rev-vdW-DF2//r2SCAN+rVV10 gives the reaction Hf(C2H5)* + 3 F* → Hf vacancy + HfF3(C2H5)(g) at a top Hf atom (originally bonded to 6 F; already out on the surface, 6.3 Å from its lattice site) on fluorinated m-HfO2(-111) with 18.3 F/nm² (after surface restructuring, in a cell of 1.31 nm²) (remark: not checked against measurements; the surface has many rebuilt forms, and lower ones may exist; the surface is metastable, as it has a lower form) a desorption energy of the etch product of 1.96 eV.
HSE06-D3(BJ)//r2SCAN+rVV10 gives the reaction Ga(OCH3)2* + F* → GaF(OCH3)2(g) at the added Ga atom (originally bonded to 6 F) on (01-12) surface of GaF3 with one extra GaF3 unit (2.01 nm² supercell) (remark: not checked against measurements) a desorption energy of the etch product of 3.58 eV.